First-principles data

At the hybrid DFT (HSE06) level, BiBaSbO6 [P312] (remark: doubtful: it includes the strain energy of another functional's geometry) shows an E_mix (ref. BaSb2O6 and BaBi2O6, both P-31m) of 3.612 meV per atom.